{"compound": "La2Ni2Se5", "space_group": "C2, monoclinic", "method": "r²SCAN+rVV10", "cell volume per atom [Å3/atom]": 21.5}
{"compound": "Ru3Pd", "space_group": "P-3m1, trigonal", "method": "r²SCAN", "cell volume per atom [Å3/atom]": 13.8}
{"compound": "Mg2Sc3TiS8", "space_group": "R-3m", "method": "HSE", "cell volume per atom [Å3/atom]": 21.2}
{"compound": "LaMn4Sb12", "space_group": "Im-3", "method": "r²SCAN", "cell volume per atom [Å3/atom]": 25.8}
{"compound": "Cd2Zn3O5", "space_group": "Cmc21", "method": "r²SCAN", "cell volume per atom [Å3/atom]": 12.7}
{"compound": "LaFe5P3", "space_group": "P4mm", "method": "r²SCAN", "cell volume per atom [Å3/atom]": 14.2}
{"compound": "AgMoPO4F2", "space_group": "P-1, triclinic", "method": "r²SCAN+rVV10", "cell volume per atom [Å3/atom]": 13.2}
{"compound": "Cu2Se3", "space_group": "Pnma, orthorhombic", "system": "spin polarization neglected", "method": "r²SCAN+rVV10", "cell volume per atom [Å3/atom]": 20.4}
{"compound": "ZnMn3O4", "space_group": "I-42m, tetragonal", "method": "r²SCAN+U", "cell volume per atom [Å3/atom]": 12.9}
{"compound": "Sc4Fe7Si6", "space_group": "Im-3m, cubic", "method": "r²SCAN", "cell volume per atom [Å3/atom]": 13.9}
{"compound": "Cs4HgP2", "space_group": "R-3m, rhombohedral", "method": "r²SCAN+rVV10", "cell volume per atom [Å3/atom]": 43.7}
{"compound": "Li3S2", "space_group": "R-3, rhombohedral", "method": "r²SCAN", "cell volume per atom [Å3/atom]": 16.9}